First-principles data

LAK gives C1 Ge1 Si2 [P-4m2] (remark: doubtful: it includes the strain energy of another functional's geometry) an energy relative to the composition-weighted average of SiC and SiGe in their F-43m forms of 507.6 meV per atom.